Simulation summary

1. VAu4 in #87: r2SCAN meta-GGA DOS(EF) (with SOC) 0.44 per eV per atom
2. YbPtZn in Pnma: r2SCAN meta-GGA DOS(EF) (with SOC) 1.42 per eV per atom
3. Sc4Pt2Au in #166: r2SCAN meta-GGA DOS(EF) (with SOC) 0.69 per eV per atom
4. LuCoI in #164: r²SCAN+rVV10 DOS(EF) (with SOC) 0.16 per eV per atom
5. W2Mn5SiB2 in P4/mbm: r2SCAN meta-GGA DOS(EF) (with SOC) 0.51 per eV per atom, cohesive energy with SOC 5.01 eV/atom
6. ThCr2Si2-type NdIr2Si2: r2SCAN meta-GGA DOS(EF) (with SOC) 0.40 per eV per atom
7. Ni4PdPt3 in P4/mmm: r2SCAN meta-GGA DOS(EF) (with SOC) 0.87 per eV per atom
8. TaCuAu4 in #123: r2SCAN meta-GGA DOS(EF) (with SOC) 0.45 per eV per atom
9. Sr3Pd4Sn4 in #71: r2SCAN meta-GGA DOS(EF) (with SOC) 0.46 per eV per atom
10. Sr2CuAu6Si in #166: r2SCAN meta-GGA DOS(EF) (with SOC) 0.37 per eV per atom
11. Rb4CuSb2Cl12 in #12: r²SCAN+rVV10 DOS(EF) (with SOC) 0.12 per eV per atom
12. ScHfZr4Si4 in #83: r2SCAN meta-GGA DOS(EF) (with SOC) 0.61 per eV per atom, cohesive energy with SOC 5.99 eV/atom